Q: What does r²SCAN give for the (100) Sb2 Sn1 Zn2 surface in I4cm (12.5-Å-thick slab)?
A: The surface energy γ is 0.4 J/m².

Task: estimate the rev-vdW-DF2 result for TlAg3Al2F10 in Pmm2.
Answer: volumetric mass density 5.081 g/cm³, nearest-neighbor distance averaged over all atoms 1.955 Å, cell length a 6.356 Å, cell parameter along the b axis 6.492 Å, c 6.114 Å and average distance from Tl to its 4 nearest neighbors 2.745 Å

Task: estimate the r²SCAN result for Sr14CaMg in P4/mmm.
Answer: cell length a 8.548 Å and c 11.63 Å

Q: What does PBEsol give for Au3 Cu5 Sn8 in P-3m1?
A: The density of states within about 0.4 eV of the Fermi energy is 0.339 states/eV per atom.

Task: estimate the HSE06 result for a neutral Al antisite on the Hf site in ordered HfGa0.5Al1.5 in R-3m (24 atoms per supercell, pure elements as reference) (remark: doubtful: it includes the strain energy of another functional's geometry).
Answer: formation energy 2.0 eV

Task: estimate the HSE06 result for the (001) Cr2 Pt8 V1 surface in Immm (17.3-Å-thick slab) (remark: doubtful: it includes the strain energy of another functional's geometry).
Answer: surface energy γ 1.9 J/m²

Q: What does PBEsol+U give for Te substituting for Se (next to 1 Cu and 1 Nb) in KCu2NbSe4 in Pm (1 in 16)?
A: The calculated largest spacing between adjacent energy levels near the Fermi level is 1.527 eV and the calculated E_LUMO − E_HOMO is 1.527 eV.

Task: estimate the PBEsol result for ordered RuPdSb0.5As0.5 in P-4m2.
Answer: speed of sound (shear waves, polycrystal) 2.413 km s⁻¹ and elastic-constant Debye temperature TD 315.2 K

Task: estimate the PBEsol result for a neutral Cu-site vacancy (site 1 of 3) in Cu4 Ge3 In1 Sr2 in P-4m2 (30 atoms per supercell, pure elements as reference) (remark: doubtful).
Answer: formation energy 1.0 eV

Q: What does PBEsol give for the (010) Mn1 Rh3 Sc2 surface in Cmmm (6.6-Å-thick slab)?
A: The magnetization M is 0.7 μB/atom.

Task: estimate the r²SCAN result for Cl6 Cs2 K1 Rh1 in Fm-3m.
Answer: cell length a 10.65 Å

Task: estimate the r2SCAN+D3(BJ)-ATM result for a sheet of Li2HfCl6 in R-3 (2 layers).
Answer: cleaving energy 0.2 J/m²

Task: estimate the vdW-DF-cx result for neutral interstitial O in In2 O1 Y6 in Fm-3m (simulation box of 36 atoms).
Answer: density of states within about 0.4 eV of the Fermi energy 0.827 states/eV per atom

Task: estimate the WC result for a substitutional Pd impurity at the Pt site (site 3 of 3) in Cu1 La4 Pt3 in Pmm2 (on 1 of 12 sublattice sites).
Answer: density of states within about 0.4 eV of the Fermi energy 0.803 states/eV per atom

Q: What does HSE12s give for a neutral As-site vacancy in Ag2 As1 Mg1 S4 in I-4 (simulation box of 32 atoms)?
A: The density of states within about 0.4 eV of the Fermi energy is 0.229 states/eV per atom.

Q: What does HSE06 give for a substitutional Re impurity at the W site in C4 Ti3 W1 in I4/mmm (on 1 of 4 sublattice sites) (remark: doubtful: it includes the strain energy of another functional's geometry)?
A: The ΔE_sub is 0.9 eV.

Task: estimate the HSE03 result for the (100) surface of CoNi3Cu2 in Pmn21 (3.7 Å film).
Answer: work function 4.3 eV

Task: estimate the PBEsol result for Co1 La1 N3 in P-1.
Answer: mean atomic volume 15 Å3/atom

Task: estimate the HSE06 result for the (110) surface of La4YAu5 in P4/mmm (10.4 Å film) (remark: doubtful: it includes the strain energy of another functional's geometry).
Answer: surface energy γ 0.8 J/m²

Task: estimate the optB88-vdW result for Mo4CP in I422.
Answer: density of states within about 0.4 eV of the Fermi energy 0.696 states/eV per atom

Q: What does optB86b-vdW give for Au1 Ca3 Ge2 In3 in P-62m (remark: doubtful: it includes the strain energy of another functional's geometry)?
A: The ΔHf is -0.6 eV atom⁻¹.

Task: estimate the HSE06 result for ordered Li2SiSe0.5S2.5 in Cm.
Answer: CBM effective mass 0.57 m0

Q: What does HSE06 give for a substitutional Pb impurity at the Sn site in Cu2 Mg1 Sn1 Te4 in I-42m (on 1 of 4 sublattice sites) (remark: doubtful: it includes the strain energy of another functional's geometry)?
A: The ΔE_sub is 0.5 eV.

Q: What does rSCAN give for Al5Ga3N4P4 in P1 (remark: doubtful: it includes the strain energy of another functional's geometry)?
A: The ΔE_mix vs. Cm Ga2NP and Cm Al2NP is 35.00 meV per atom.

Task: estimate the HISS result for the (100) Ga4 La1 Ti2 surface in I4/mmm (3.4-Å-thick slab).
Answer: calculated band gap Eg 0.0 eV

Task: estimate the r²SCAN result for Ga1 N1 O2 Zn2 in Cmc21.
Answer: harmonic average of the effective mass of holes over crystal directions 0.664 m0

Q: What does HSE06 give for a neutral Cu antisite on the Se site (site 2 of 2) in Cu2 O2 Sc1 Se2 Y1 in P4mm (32 atoms per supercell, pure elements as reference) (remark: doubtful: it includes the strain energy of another functional's geometry)?
A: The formation energy is 4.0 eV.

Task: estimate the LDA result for Y3Ag3Ga8 in C2/m.
Answer: density of states within about 0.4 eV of the Fermi energy 0.293 states/eV per atom

Q: What does PBEsol give for Lu2Cu2SrPbSe6 in Amm2?
A: The average distance from Sr to its 6 nearest neighbors is 3.108 Å.

Q: What does PBEsol give for Cs3 Ho2 Se6 Y1 in C2/m (remark: not the ground state; doubtful: a reported test of magnetic order or of stability may not show what is said of it)?
A: The magnetization M is 0.7 μB/atom.

Q: What does HSE06 give for the (001) surface of CaLaSi2 in Cmcm (13.1 Å film)?
A: The calculated band gap Eg is 0.0 eV.

Q: What does PBEsol give for Cu2 Mo1 Ni3 Ru2 in Pmm2?
A: The calculated band gap Eg is 0.0 eV.